Calculated properties

InSnCrF₆ in #143, atomically thin sheet, 1 layer; MS1 (remark: doubtful); ionization potential: 7.9 eV
YHI₂ in #160; HSE06+D3(BJ); calculated band gap: 3.5 eV
Al₂Ga₂PAs₂Sb in #1; optB88-vdW; volume: 25 Å³ per atom
Mg₂Ti₃In in #38; vdW-DF (remark: doubtful: it includes the strain energy of another functional's geometry); energy of mixing from Ti5In and Mg5In in the Amm2 structure: 119.8 meV/atom
CoSb₂F₁₂ in #2; rVV10; lowest optical phonon at the zone centre (negative if imaginary): 72.03 cm⁻¹
Mg₂Eu, (101̄0)-oriented film, about 11 Å thick, with Y for the outermost Eu; DFT-PBEsol; spin polarisation near the Fermi level: 22.53 %; largest spin moment on one atom: 6.995 μB
Pd₄Cu₃Sn₂(100) slab in #12, 8.0 Å film; DFT-HSE06 (remark: doubtful); density of states within about 0.2 eV of the Fermi level: 0.293 states/eV per atom
Sc₃Ni₂Ga in #123; DFT-PBEsol; calculated band gap: 0.0 eV
B2 PtAl(110) slab in #221, 4.3 Å film; DFT-r2SCAN; work function: 5.0 eV
CsYZnTe₃ in #63, hafnium replacing yttrium, 1 in 6; DFT-r2SCAN; net spin moment of the cell: 1 μB; largest spin moment on one atom: 0.574 μB
MgLaSn2 in I-42m, Zn substituting for Mg, 1 in 8; DFT-HSE06; substitution energy: 0.5 eV
Hf₄TaSe₁₀ in #164, neutral hafnium antisite on the selenium site (site 3 of 5), 45-atom cell; r2SCAN+D3(BJ)-ATM; density of states within about 0.4 eV of the Fermi level: 0.377 states/eV per atom
Ti₂TaSn in #123; DFT-r2SCAN; density of states within about 0.2 eV of the Fermi level: 0.636 states/eV per atom; mean Fermi velocity: 3.864 10⁵ m/s
Heusler MnCo2Si in Fm-3m; r2SCAN-L; density of states within about 0.4 eV of the Fermi level: 0.304 states/eV per atom; spin polarisation near the Fermi level: 96.36 %; largest spin moment on one atom: 3.036 μB [measured: ordered moment 3.6 μB (L21, for Mn)]
CsBH₄, (001)-oriented film, about 14 Å thick (on the ordered crystal's own axes), with Br for the outermost H; DFT-PBEsol; calculated band gap: 0.0 eV
CoPtNi₃Al₃ in #6, neutral nickel vacancy (site 1 of 3), 24-atom cell, from the pure elements; optB88-vdW (remark: doubtful: it includes the strain energy of another functional's geometry); formation energy: 0.7 eV
ZrAuGa in Pnma, (010) surface, 8.0 Å film; WC; density of states within about 0.2 eV of the Fermi level: 0.968 states/eV per atom
Ti₅Sb₃ in #140; DFT (LDA); density of states within about 0.4 eV of the Fermi level: 1.039 states/eV per atom
chalcopyrite ZnSnP2 in I-42d, Si substituting for Sn, 1 in 8; DFT-r2SCAN; lattice constant a: 5.617 Å; lattice constant c: 11.20 Å; mean distance from the doped site to its 4 nearest neighbours: 2.290 Å; change in volume per atom: -2.147 %
BeTl2SiTe4 in I-42m, (100) surface, 4.2 Å film; MS0; ionization potential: 5.3 eV
Ti₂TaSb(110) slab in #123, 9.7 Å film; SOGGA; work function: 4.3 eV
RuMn3S6 in R-3, neutral H interstitial, 30-atom cell; DFT-PBEsol (remark: not the ground state); largest shift of a host atom: 0.268 Å
Hf₂S in #164, molybdenum replacing hafnium, 1 in 18; DFT-r2SCAN; lattice constant a: 3.425 Å; lattice constant c: 5.638 Å; mean distance from the doped site to its 3 nearest neighbours: 2.626 Å; change in volume per atom: -1.141 %
FeCu₂Al₄ in #166; DFT-PBEsol; lattice constant a: 4.082 Å; lattice constant c: 19.71 Å; density: 5.095 g/cm³; mean distance to the nearest neighbour: 2.444 Å; shortest distance between two atoms: 2.428 Å
Al27Cu2Ni16 in R3m, far pair; HISS; density of states within about 0.4 eV of the Fermi level: 0.190 states/eV per atom
K3NaZn2Sn2 in Pm, Cs substituting for K (site 3 of 3), 1 in 12; r2SCAN+rVV10; substitution energy: 0.0 eV
Cs₂KRbAs₆ in #42; DFT-PBEsol (remark: doubtful: the gap is so narrow that the bands may be inverted); hole mass (harmonic mean over directions): 0.449 m_e
CoTeBr in Cm, Cl substituting for Te, 1 in 12; DFT-r2SCAN; net spin moment of the cell: 7 μB; largest spin moment on one atom: 2.283 μB
PbP₂O₆ in #14, neutral phosphorus vacancy (site 1 of 4), 72-atom cell; DFT-r2SCAN; calculated gap between filled and empty levels: 1.330 eV
NbIr₄Al₅ in #123, tin replacing aluminum (site 3 of 3), 1 in 20; DFT (LDA); density of states within about 0.4 eV of the Fermi level: 0.321 states/eV per atom
HfPdSi in #62; DFT-HSE06; formation energy: -1.1 eV per atom
Sc₃Se₂S(100) slab in #71, 3.7 Å film; r2SCAN+SOC; density of states within about 0.2 eV of the Fermi level: 0.675 states/eV per atom